First-principles data

crystal; symmetry; functional; formation energy [eV per atom]
LaSe2; P4/nmm, No. 129; r2SCAN+rVV10; -2.01